Calculated properties

intermetallic Sr$_2$Mg$_5$Ga$_3$ (space group #115) | r2SCAN | DOS at the Fermi level 0.41 per eV per atom